Simulation summary

Task: estimate the SevenNet-0 (machine-learned potential) result for AgAlSiSe$_{4}$ (space group No. 82).
Answer: shear modulus (Hill average) 15.89 GPa, Young's modulus (Hill average) 41.09 GPa, elastic constant C11 48.24 GPa, elastic constant C12 21.40 GPa, elastic constant C13 27.90 GPa and elastic constant C33 47.74 GPa

Task: estimate the MACE-MPA-0+D3(BJ) (machine-learned potential) result for Ag2CdSnSe3Te (space group Cm).
Answer: shear modulus (Hill average) 8.90 GPa, Young's modulus (Hill average) 25.00 GPa, Poisson's ratio (Hill average) 0.405, longitudinal speed of sound in a polycrystal 3.096 km/s, transverse speed of sound in a polycrystal 1.237 km/s and elastic Debye temperature 135.9 K

Task: estimate the PET-MAD-S 1.6 (machine-learned potential) result for SrTiH$_{4}$ (space group No. 166).
Answer: shear modulus (Hill average) 44.62 GPa, Young's modulus (Hill average) 109.2 GPa, elastic constant C11 110.3 GPa, elastic constant C12 35.00 GPa, elastic constant C13 39.01 GPa and elastic constant C33 152.0 GPa

Q: What does PET-OMat-S (machine-learned potential) give for Ni$_{2}$CoCuIn$_{8}$ (space group No. 89) (fixed Ni$_{2}$AgCuIn$_{8}$ cell)?
A: The shear modulus (Hill average) is 11.85 GPa, the Young's modulus (Hill average) is 32.25 GPa, the elastic constant C11 is 78.56 GPa, the elastic constant C12 is 45.41 GPa, the elastic constant C13 is 30.49 GPa and the elastic constant C33 is 32.82 GPa.

Task: estimate the PET-OMat-S (machine-learned potential) result for LiTiSe$_{2}$ (space group No. 164) (P = 4 GPa).
Answer: shear modulus (Hill average) 41.79 GPa, Young's modulus (Hill average) 103.5 GPa, elastic constant C11 120.8 GPa, elastic constant C12 35.17 GPa, elastic constant C13 43.35 GPa and elastic constant C33 106.4 GPa

Q: What does PET-OMat-S (machine-learned potential) give for Hg$_{2}$SeTe (space group No. 160)?
A: The shear modulus (Hill average) is 14.28 GPa, the Young's modulus (Hill average) is 37.89 GPa, the elastic constant C11 is 59.78 GPa, the elastic constant C12 is 25.88 GPa, the elastic constant C13 is 23.30 GPa and the elastic constant C33 is 63.98 GPa.

Task: estimate the PET-OMAD-S (machine-learned potential) result for ScCu (space group No. 221) (fixed ScAg cell).
Answer: shear modulus (Hill average) 29.13 GPa, Young's modulus (Hill average) 73.40 GPa, elastic constant C11 82.34 GPa, elastic constant C12 35.25 GPa, elastic constant C44 33.58 GPa and Poisson's ratio (Hill average) 0.260

Task: estimate the r²SCAN result for Cu$_{2}$ZnIn$_{2}$Se$_{5}$ (space group No. 8) (fixed Cu$_{2}$CdIn$_{2}$Se$_{5}$ cell).
Answer: shear modulus (Hill average) 24.31 GPa, Young's modulus (Hill average) 62.51 GPa, Poisson's ratio (Hill average) 0.286, longitudinal speed of sound in a polycrystal 3.896 km/s, transverse speed of sound in a polycrystal 2.133 km/s and elastic Debye temperature 240.9 K

Task: estimate the PET-OMat-S (machine-learned potential) result for Ca$_{3}$In$_{2}$As$_{4}$ (space group No. 12).
Answer: shear modulus (Hill average) 13.29 GPa, Young's modulus (Hill average) 35.65 GPa, Poisson's ratio (Hill average) 0.341, longitudinal speed of sound in a polycrystal 3.474 km/s, transverse speed of sound in a polycrystal 1.706 km/s and elastic Debye temperature 191.9 K

Task: estimate the MACE-MPA-0 (machine-learned potential) result for CaCdCu$_{4}$O$_{6}$ (space group No. 25).
Answer: shear modulus (Hill average) 25.55 GPa, Young's modulus (Hill average) 68.57 GPa, Poisson's ratio (Hill average) 0.342, longitudinal speed of sound in a polycrystal 4.402 km/s, transverse speed of sound in a polycrystal 2.159 km/s and elastic Debye temperature 309.5 K

Q: What does PET-OMAD-S (machine-learned potential) give for Ga$_{7}$P$_{2}$As$_{4}$Sb (space group No. 160)?
A: The shear modulus (Hill average) is 36.38 GPa, the Young's modulus (Hill average) is 91.90 GPa, the elastic constant C11 is 119.1 GPa, the elastic constant C12 is 40.11 GPa, the elastic constant C13 is 33.31 GPa and the elastic constant C33 is 130.2 GPa.

Q: What does MACE-MPA-0 (machine-learned potential) give for Ag$_{10}$Au$_{2}$In$_{3}$Sn (space group No. 47)?
A: The shear modulus (Hill average) is 17.43 GPa, the Young's modulus (Hill average) is 48.52 GPa, the Poisson's ratio (Hill average) is 0.392, the longitudinal speed of sound in a polycrystal is 3.052 km/s, the transverse speed of sound in a polycrystal is 1.288 km/s and the elastic Debye temperature is 162.1 K.

Task: estimate the PET-OMat-S (machine-learned potential) result for Ga$_{2}$Al$_{4}$N$_{5}$As (space group No. 156).
Answer: shear modulus (Hill average) 60.43 GPa, Young's modulus (Hill average) 158.8 GPa, elastic constant C11 240.0 GPa, elastic constant C12 65.58 GPa, elastic constant C13 120.8 GPa and elastic constant C33 187.3 GPa

Q: What does SevenNet-l3i5 (machine-learned potential) give for Ni$_{4}$N$_{3}$ (space group No. 139)?
A: The shear modulus (Hill average) is 42.74 GPa, the Young's modulus (Hill average) is 120.4 GPa, the elastic constant C11 is 283.8 GPa, the elastic constant C12 is 208.0 GPa, the elastic constant C13 is 175.6 GPa and the elastic constant C33 is 283.0 GPa.

Task: estimate the PET-OMat-S (machine-learned potential) result for CrOsCo$_{4}$Al$_{2}$ (space group No. 166).
Answer: shear modulus (Hill average) 79.53 GPa, Young's modulus (Hill average) 212.1 GPa, elastic constant C11 358.1 GPa, elastic constant C12 156.3 GPa, elastic constant C13 117.8 GPa and elastic constant C33 411.8 GPa

Task: estimate the HSE06 result for Ir7Zn (space group Fm-3m).
Answer: shear modulus (Hill average) 204.9 GPa, Young's modulus (Hill average) 514.9 GPa, elastic constant C11 564.0 GPa, elastic constant C12 246.7 GPa, elastic constant C44 243.1 GPa and Poisson's ratio (Hill average) 0.257